Compound & Space group & System & Theory & Result \\
\hline
Eu4Bi2O & I4/mmm & - & r2SCAN+U, with Eu²⁺ and U = 5 eV & position of the lowest empty 4f level by r2SCAN+U 8.6 eV; position of the highest filled 4f level by r2SCAN+U -1.5 eV \\
VCrB3 & #63 & nonmagnetic calculation & r²SCAN & calculated band gap 0.0 eV \\
Au3SeBr & #160 & - & r2SCAN+rVV10 & net moment 0.0 μB/atom \\
TmScTeS2 & Pmmn & - & the free ion's multiplets & free f ion's effective moment at 300 K 7.6 μB \\
KSc2InTe4 & #12 & - & r2SCAN with spin-orbit coupling & band gap with spin-orbit coupling in r2SCAN 0.66 eV \\
Cr2V8O11 & #2 & - & r2SCAN+U & net moment 0.0 μB/atom \\
RbHoCl4 & P2/c & - & r²SCAN & energy of formation -2.5 eV/atom \\
Ba4As3 & #220 & - & r2SCAN+rVV10 & volume 35 Å³/atom \\